Nb$_{2}$PtPd$_{3}$ (space group Pmm2) by SCAN -> DOS within ~0.2 eV of E$_{F}$ 0.601 states/eV per atom
W$_{2}$AgTe$_{4}$ (space group P3m1), at the lattice parameters of Nb$_{2}$AgTe$_{4}$ by DFT-LDA -> DOS within ~0.2 eV of E$_{F}$ 0.552 states/eV per atom